DFT results

LaTa₂Ir₂ [I4/mmm], neutral La-on-Ta antisite defect (LaTa), 25-atom supercell, elemental reference states; PBEsol; formation enthalpy 1.07 eV